{"formula": "Se1 Te3 Zn4", "sg": "P4̄m2", "xc": "PBE+D3", "hole eff. mass (directional harmonic avg.) [m0]": 0.191}
{"formula": "Hf1 La1 Na1 O6 Sn1", "sg": "I4̄", "case": "+0.8% uniaxial strain parallel to [110]", "xc": "PBEsol", "hole eff. mass (directional harmonic avg.) [m0]": 1.772, "strain-induced change in total energy [meV/atom]": 0.544, "axial stress under uniaxial loading (tensile positive) [GPa]": 1.877}
{"formula": "Mg3 S3 Se2 Zn2", "sg": "Cm", "xc": "r²SCAN", "remark": "doubtful", "hole eff. mass (directional harmonic avg.) [m0]": 0.765}
{"formula": "Ge1 O8 Si1 Sn2", "sg": "Cmm2", "xc": "PBE", "hole eff. mass (directional harmonic avg.) [m0]": 1.581}
{"formula": "Hf1 O8 Ti3", "sg": "Cm", "xc": "GLLB-SC", "hole eff. mass (directional harmonic avg.) [m0]": 1.556}
{"formula": "gamma-silicon nitride", "sg": "Fd3̄m", "xc": "PBEsol", "remark": "doubtful", "hole eff. mass (directional harmonic avg.) [m0]": 0.784}
{"formula": "B1 zinc oxide", "case": "+1.6% (001) biaxial strain", "xc": "WC", "hole eff. mass (directional harmonic avg.) [m0]": 0.759, "measured": "unstrained ZnO (P63mc): hole mass = 0.59 m_e (overall value)"}
{"formula": "Bi1 Nb1 O6 Sr2", "sg": "Pmm2", "case": "constrained to the Ba₂BiNbO₆ lattice", "xc": "PBEsol", "remark": "doubtful", "hole eff. mass (directional harmonic avg.) [m0]": 1.071}
{"formula": "Al1 O6 Sc1 Y2", "sg": "R3", "xc": "r²SCAN", "remark": "doubtful", "hole eff. mass (directional harmonic avg.) [m0]": 1.881}
{"formula": "Al1 As1 In2 P2", "sg": "P3m1", "case": "-1.5% (0001) biaxial strain", "xc": "r²SCAN", "hole eff. mass (directional harmonic avg.) [m0]": 0.207}
{"formula": "C5 Si3 Ti2", "sg": "P3m1", "xc": "LDA", "remark": "doubtful", "hole eff. mass (directional harmonic avg.) [m0]": 2.018}
{"formula": "B2 Cd1 O6 Zr1", "sg": "R3̄", "case": "-1% (0001) biaxial strain", "xc": "PBE", "hole eff. mass (directional harmonic avg.) [m0]": 1.208, "strain-induced change in total energy [meV/atom]": 1.966, "avg. in-plane stress (+ = tension) [GPa]": -2.597}